| Formula | Case | Method | Remark | Result |
|---|---|---|---|---|
| amorphous InGaZnO4 (cooled at 270 K/ps) | O atom (neighbours Zn at 1.90 Å (which has 4 O), Zn at 1.97 Å (4 O), Zn at 2.01 Å (4 O), In at 2.27 Å (6 O)), defect-free, quenched sample 3, 1 eV broadening, energy scale calibrated to ZnO's measured peak | r2SCAN with a full core hole | not checked against measurements; a learned potential made the glass | O K-edge absorption cross section at the 1st of 3 peaks 1.08 Mb; absolute height of the 2nd of 3 peaks in the oxygen K-edge absorption spectrum 0.80 Mb; O K-edge NEXAFS cross section at the 3rd of 3 maxima 0.37 Mb |
| methyl-terminated amorphous SiO2 with residual OH (2.8 Si-CH3 and 1.4 OH per nm²), a model of SiOCH | HfI4 adsorbed, 1.45 nm² of surface per supercell | rev-vdW-DF2//r2SCAN+rVV10 | not checked against measurements; one patch of a glass that a learned potential made; the slab may have a lower form | molecular ΔE_ads (negative for binding) -0.74 eV |